Calculated properties

Sb6SeTe8, neutral Sb vacancy (next to 1 Se and 5 Te) in a sheet, 30 atoms/cell by HSE06 → electron work function 4.8 eV